DFT results

ωB97X-D3(BJ) gives the gas-phase protolysis TaI5 + HBr → TaBrI4 + HI a Ta-I distance (reacting bond in the first reactant) of 2.61 Å, a Ta-I Mayer bond order (reacting bond in the first reactant) of 1.26, a Hirshfeld charge on the Ta in the first reactant of 0.34 e, a H-Br distance (reacting bond in the second reactant) of 1.42 Å and a H-Br Mayer bond order (reacting bond in the second reactant) of 0.99.
ωB97M-V/SMD//B3LYP-D4 gives the reaction Ge(GeH3)2(OH)-GeH3 + NH2O⁻ (Ge-Ge cleavage, aqueous, Ge cluster model) (3 further explicit waters, etchant at 1 mol/L, an alternative to the lowest path found, associative path) (remark: this method missed its lab check; ωB97M-V's barriers for Ge and SiGe are far above those from measured etch rates) a Gibbs energy barrier at 25 °C (largest rise from the reactants or any minimum reached first) of 83.3 kJ/mol.
rev-vdW-DF2 predicts that an ordered monolayer of the carboxylic acid C7HF5O2 (R-COOH → RCOO* + ½ H2, R = pentafluorophenyl) on bare Pt(111) surface (4.28 molecules per nm², 2 per cell) (remark: not checked against measurements) has a reaction energy per molecule (from the uncoated surface and the gas, negative if favourable) of -0.77 eV, a reaction energy per area (from the uncoated surface and the gas, negative if favourable) of -3.3 eV/nm² and a work function of the uncoated surface of 5.99 eV.
PBEsol predicts that the band of the Hf-O stretch of OH bonded to three Hf (the lower in wavenumber of 2 such; one mode per cell) at the reacting site before the step O-H* + O-HfCl3* → (O)2HfCl2* + HCl (earlier: HfCl4 binds at O-H and loses Cl as HCl; one surface proton had also moved) on hydroxylated monoclinic HfO2(001) slab carrying 7.6 bridging OH groups per square nanometer (1.1 nm² cell) (remark: such values missed their lab check in r2SCAN+rVV10; less sure, as it couples to atoms that were held) has a harmonic wavenumber of 392 cm-1.
r2SCAN predicts that ZnS(0001) surface (#186) (wurtzite structure, 18.8 Å slab, with a stepped cut in a cell of 7.62 × 7.62 Å at 60°, on one of the slab's two faces, for the outermost Zn atom) (remark: may depend on the slab's thickness) has a Bader charge (the lower of its 2 distinct values) of 0.89 e, a Bader charge (the higher of its 2 distinct values) of 0.94 e, a shortest Zn-S distance (the lower of its 2 distinct values) of 2.225 Å and a shortest Zn-S distance (the higher of its 2 distinct values) of 2.273 Å.
HISS predicts that an N vacancy near the interface of SiO2 on Si3N4 (model 2) (4.9 Å into the amorphous Si3N4 from interface 2, at a site bonded to 3 Si) (remark: one site in one model; the glass itself may hold the carrier; not converged with the cell's size; the same calculation in HSE06 missed its lab check) has a transition level above valence band of amorphous Si3N4 (-1/-3) of 4.29 eV.
r2SCAN gives the 16 non-hydroxyl O atoms (those within 4 Å of the defect) at interstitial H (charge +1; as a hydroxyl; nearest metals Ga at 2.4 Å, Ga at 2.5 Å, Ga at 2.7 Å, Ga at 3.0 Å and Ga at 3.5 Å) in amorphous Ga2O3 (remark: not checked against measurements; a learned potential made the glass; includes a lasting rearrangement of the glass; without the cell's charged background, about 0.2 eV higher per unit of positive charge) a mean initial-state O 1s binding-energy shift (relative to the same atoms without the defect) of -0.01 eV.
r2SCAN gives Mg interstitial in a-Na2Si2O5 (charge 0, mean over cells' lowest sites) (remark: this method missed its lab check; a learned potential made the glass) a distance from Mg to its nearest atom of 1.93 Å.
r2SCAN ΔSCF on r2SCAN+rVV10 geometries gives a C atom (in C3H7O2V; bonded to 3 H and C; one of 2 alike) of the adsorbed product of the step O-H* + O-VO(OiPr)2* → (O)2VO(OiPr)* + iPrOH (earlier: VO(OiPr)3 binds at O-H and loses OiPr as iPrOH) on amorphous SiO2 surface at a coverage of 4.1 OH per nm² (coverage 0.69 per nm²) (remark: not checked against measurements; one small patch, and a learned potential made the glass; the surface is metastable, as it has a lower form; the product may have lower forms) a core-level C 1s binding-energy shift (relative to C bonded to 3 H and C in gaseous VO(OiPr)3) of 0.14 eV, an initial-state part of the C 1s shift (relative to C bonded to 3 H and C in gaseous VO(OiPr)3) of 0.61 eV and a final-state (screening) part of the C 1s shift (relative to C bonded to 3 H and C in gaseous VO(OiPr)3) of -0.47 eV.
ωB97M-V/C-PCM//B3LYP-D4 gives breaking of the Sn–O bond in the SnO2 model compound Sn(OH)3-OSn(OH)3 by the HO2⁻ ion (its O–O bond remaining unbroken) under aqueous conditions (3 further explicit waters, etchant at 1 mol/L, a path on which the metal first binds the new group) (remark: this method missed its lab check; includes the metal's uptake of water; the metal may hold too few waters; forms with a further bridge, which can be much lower, were left out) a Gibbs energy of the reactant complex relative to the separated reactants (25 °C) of -147.5 kJ/mol, a Gibbs energy of the first transition state relative to the separated reactants (Sn-O forms, 25 °C) of -143.4 kJ/mol and a Gibbs energy of the first intermediate relative to the separated reactants (with the bond whole and a new group other than water on the metal, 25 °C) of -170.3 kJ/mol.
r2SCAN+rVV10 gives a 6-atom Zn cluster on β-Si3N4(10-10) with 4.5 NH2 and 4.5 NH per nm² (lowest heaped or upright form) (remark: a lower structure may have been missed) a shortest Zn-Zn distance within the cluster of 2.51 Å, a shortest distance to a surface N atom of 2.12 Å, a net Bader charge on the cluster of -0.02 e, a net Hirshfeld spin moment on the cluster of 0.0 μB and an adhesion energy against the free cluster frozen in this shape (positive if bound) of 2.06 eV.
RPBE//rev-vdW-DF2 predicts that vtms adsorbed on Al/Cu-terminated η2-CuAl(001) (axes b < c < a) (vtms: vinyltrimethylsilane, SiC5H12) (remark: the same calculation in rev-vdW-DF2 missed its lab check on binding energies) has a harmonic free energy of adsorption at 10 Pa (200 °C) of 0.70 eV, a harmonic free energy of adsorption at 10 Pa (300 °C) of 0.99 eV and a harmonic free energy of adsorption at 10 Pa (400 °C) of 1.27 eV.